compound & symmetry & case & theory & E$_{surf}$ [J/m2] \\
\hline
rubidium bismuth selenide Rb$_{3}$BiSe$_{3}$ & P2$_{1}$3, #198 & (100) face, outermost layer Se, subsurface Rb & r2SCAN+rVV10 & 0.29 \\
yttrium gold sulfide Y$_{6}$AuS$_{5}$ & C2/m, #12 & (001) face, outermost layer half a layer of AuS$_{2}$, subsurface 3 Y & DFT-r2SCAN & 1.36 \\
Zn$_{2}$Sn$_{2}$Sb$_{3}$P & C2, #5 & (100) face, outermost layer half a layer of Sb, subsurface ZnSn & r2SCAN+rVV10 & 0.70 \\
SrCaTi2O6 & Pmc21 & (210) surface, ending in O over O and O & DFT-r2SCAN & 1.28 \\
palladium telluride Pd$_{2}$Te$_{3}$ & P$\bar{3}$m1, #164 & (10$\bar{1}$1) face, outermost layer half a layer of Pd, subsurface Te, Te, Pd and Te & r2SCAN+rVV10 & 0.78 \\
cesium silver fluoride CsAgF$_{3}$ & I4/mcm, #140 & (110) face, outermost layer half a layer of Cs, subsurface F & DFT-r2SCAN & 0.39 \\
CuSbS$_{3}$ & R$\bar{3}$, #148 & (0001) face, outermost layer 3 S, subsurface Cu & r2SCAN+rVV10 & 0.18 \\
lanthanum yttrium selenide LaY$_{3}$Se$_{6}$ & P2$_{1}$/m, #11 & (001) face, outermost layer Se, subsurface YSe & r2SCAN+rVV10 & 0.98 \\
LaAuO3 & Pbcm & (100) surface, ending in LaO2 over O & DFT-r2SCAN & 0.83 \\
Al$_{2}$SeO$_{6}$ & Pnnm, #58 & (101) face, outermost layer O, subsurface AlO & DFT-r2SCAN & 1.02 \\
NaLaNiWO$_{6}$ & P2$_{1}$/m, #11 & (100) face, outermost layer 2 O, subsurface O and LaNiW & r2SCAN+U & 1.20 \\
thortveitite-type Ca2As2O7 & C2/m & (001) surface, ending in half a plane of Ca over 2 O & DFT-r2SCAN & 0.74 \\
Zr2N2Se & P63/mmc & (10-10) surface, ending in half a plane of Se over ZrN & DFT-r2SCAN & 1.11 \\
ThAu2In & Fm-3m & (100) surface, ending in half a plane of Au over ThIn & DFT-r2SCAN & 1.20 \\
Zr2N & P42/mnm & (110) surface, ending in Zr over Zr2N2 & DFT-r2SCAN & 2.17 \\
Na$_{2}$Mn(SO$_{4}$)$_{2}$ & C2/c, #15 & (111) face, outermost layer Na, subsurface O & r2SCAN+U & 0.41 \\
LaBN2 & P-1 & (001) surface, ending in LaN over N & DFT-r2SCAN & 1.47 \\
YAgW2O8 & C2/m & (11-1) surface, ending in half a plane of O over half a plane of O and Ag & DFT-r2SCAN & 0.69 \\
Magnéli phase tetravanadium heptoxide & - & (001) face, outermost layer O, subsurface V & DFT-r2SCAN & 1.30 \\
CaBe2Ge2-type SrPd$_{2}$Sb$_{2}$ & - & (101) face, outermost layer Sr, subsurface PdSb & DFT-r2SCAN & 0.74 \\
AgPO3 & P21/c & (001) surface, ending in Ag over O & DFT-r2SCAN & 0.34 \\
strontium hexafluorozirconate & Cmme, #67 & (201) face, outermost layer 2 F, subsurface 2 F and 2 F & DFT-r2SCAN & 0.46 \\
lanthanum antimonide La$_{2}$Sb & I4/mmm, #139 & (001) face, outermost layer La, subsurface Sb & r2SCAN+rVV10 & 0.80 \\
molybdenum sulfide Mo$_{15}$S$_{19}$ & P6$_{3}$/m, #176 & (10$\bar{1}$0) face, outermost layer S (out of MoS), subsurface 2 S, 2 Mo (out of 3 Mo), Mo (out of 3 Mo), 2 S, Mo (out of MoS) and 2 S & DFT-r2SCAN & 0.39 \\
LaMnSi2 & Cmcm & (100) surface, ending in LaMnSi2 over LaMnSi2 & DFT-r2SCAN & 1.48 \\
scheelite calcium tungstate & - & (101) face, outermost layer O, subsurface O, W and O & DFT-r2SCAN & 0.87 \\
molybdenum silicide MoSi & P4/nmm, #129 & (100) face, outermost layer half a layer of MoSi, subsurface MoSi & DFT-r2SCAN & 2.97 \\
BaPO3F & P21/c & (110) surface, ending in F over O and O & DFT-r2SCAN & 0.37 \\
magnesium platinum silicide MgPtSi & Pnma, #62 & (100) face, outermost layer Mg, subsurface Pt & DFT-r2SCAN & 1.10 \\
Ru5Al4Ge & P4/mmm & (001) surface, ending in half a plane of Ge over Ru & DFT-r2SCAN & 1.99 \\
cadmium zinc selenide CdZnSe$_{2}$ & Cm, #8 & (010) face, outermost layer CdZnSe$_{2}$, subsurface CdZnSe$_{2}$ & r2SCAN+rVV10 & 0.49 \\
AlVSbO$_{6}$ & P4$_{2}$nm, #102 & (100) face, outermost layer 3 O, subsurface AlVSb & r2SCAN+U & 1.37 \\